When a (201̄) slab of cobalt silicide Co₃Si₄ (C2/m, #12) (Si termination above Si and Co) is calculated with r2SCAN, the moment within spheres of topmost atoms (Co) is 1.32 μB.
We ran r2SCAN+rVV10 on a (021) slab of manganese fluoride MnF₅ (Pnma, #62) (a half layer of F termination above F, 2 F, Mn, 2 F, a half layer of F and F) (remark: The electron affinity lies outside the usual range, so it may be wrong) and found that its moment within spheres of topmost atoms (Mn) is 1.65 μB.
We ran r2SCAN+U on a (101̄2) slab of FePtSbO₆ (P3̄1c, #163) (2 O termination above 2 O and PtSb) and found that its moment within spheres of topmost atoms (Fe) is 3.79 μB.
When a (210) slab of rock-salt MnO (Fm3̄m, #225) (MnO termination above MnO) is calculated with r2SCAN+U, the moment within spheres of topmost atoms (Mn) is 4.03 μB.
We ran r2SCAN+U on a (101̄1) slab of lanthanum iron aluminum oxide La₂FeAlO₆ (R3̄, #148) (O termination above a half layer of Al and LaO) and found that its moment within spheres of topmost atoms (Fe) is 3.84 μB.
When a (100) slab of xenotime YbPO₄ (O termination above YbPO₂) is calculated with r2SCAN, the moment within spheres of topmost atoms (Yb) is 0.92 μB.
We ran r2SCAN on the (210) surface of Gd2TiO5 (Pnma) (ending in 3 O over O) and found that its moment within spheres of topmost atoms (Gd) is 6.85 μB.
When a (201) slab of magnesium manganese oxide Mg₄MnO₅ (C2/m, #12) (a half layer of Mn termination above O) is calculated with r2SCAN+U, the moment within spheres of topmost atoms (Mn) is 3.82 μB.
When the (211) surface of LaCrO3 (Pm-3m) (ending in half a plane of O over LaCrO) is calculated with r2SCAN+U, the moment within spheres of topmost atoms (Cr) is 2.10 μB.
When the (011) surface of BaSm2CoO5 (Immm) (ending in half a plane of Ba over O) is calculated with r2SCAN+U (remark: 4f moments left out), the moment within spheres of topmost atoms (Co) is 2.45 μB.
We ran r2SCAN on a (100) slab of juangodoyite Na₂Cu(CO₃)₂ (NaO termination above O) and found that its moment within spheres of topmost atoms (Cu) is 0.66 μB.
When a (010) slab of BiMnO(AsO₄) (P1̄, #2) (a half layer of O termination above a half layer of Bi, a half layer of Bi, a half layer of O and O) is calculated with r2SCAN+U, the moment within spheres of topmost atoms (Mn) is 4.12 μB.